AgMg2InS4 (Cm) by r2SCAN => Ag RMS displacement per axis at 0 K 0.058 angstrom, Mg RMS displacement per axis at 0 K 0.062 angstrom, In RMS displacement per axis at 0 K 0.044 angstrom, S RMS displacement per axis at 0 K 0.055 angstrom
SmRbSe2 (R-3m) by r2SCAN+rVV10 => Rb RMS displacement per axis at 0 K 0.051 angstrom, Sm RMS displacement per axis at 0 K 0.036 angstrom, Se RMS displacement per axis at 0 K 0.044 angstrom
ilmenite magnesium metastannate by r2SCAN => Mg RMS displacement per axis at 0 K 0.050 angstrom, Sn RMS displacement per axis at 0 K 0.030 angstrom, O RMS displacement per axis at 0 K 0.052 angstrom
Zr9S2 (I4_1/amd) by r2SCAN => Zr RMS displacement per axis at 0 K 0.038 angstrom, S RMS displacement per axis at 0 K 0.047 angstrom
yttrium cyanamide (R-3c) by r2SCAN => Y RMS displacement per axis at 0 K 0.039 angstrom, C RMS displacement per axis at 0 K 0.060 angstrom, N RMS displacement per axis at 0 K 0.068 angstrom
CuDyS2 (Pnma) by r2SCAN => Dy RMS displacement per axis at 0 K 0.035 angstrom, Cu RMS displacement per axis at 0 K 0.055 angstrom, S RMS displacement per axis at 0 K 0.050 angstrom
CdPt3 (Cmmm) by r2SCAN => Pt RMS displacement per axis at 0 K 0.030 angstrom, Cd RMS displacement per axis at 0 K 0.035 angstrom
MnAl2Te4 (I-42m) by r2SCAN+rVV10 => Mn RMS displacement per axis at 0 K 0.052 angstrom, Al RMS displacement per axis at 0 K 0.055 angstrom, Te RMS displacement per axis at 0 K 0.042 angstrom
Pt2MgBa3O9 (P-3m1) by r2SCAN => Ba RMS displacement per axis at 0 K 0.035 angstrom, Mg RMS displacement per axis at 0 K 0.052 angstrom, Pt RMS displacement per axis at 0 K 0.025 angstrom, O RMS displacement per axis at 0 K 0.063 angstrom
MnZnCa3O6 (R-3c) by r2SCAN+U => Ca RMS displacement per axis at 0 K 0.046 angstrom, Zn RMS displacement per axis at 0 K 0.043 angstrom, Mn RMS displacement per axis at 0 K 0.035 angstrom, O RMS displacement per axis at 0 K 0.057 angstrom
GeTa2O6 (Cc) by r2SCAN => Ge RMS displacement per axis at 0 K 0.042 angstrom, Ta RMS displacement per axis at 0 K 0.027 angstrom, O RMS displacement per axis at 0 K 0.056 angstrom
D019 ZrNi3 (P63/mmc) by r2SCAN => Zr RMS displacement per axis at 0 K 0.034 angstrom, Ni RMS displacement per axis at 0 K 0.040 angstrom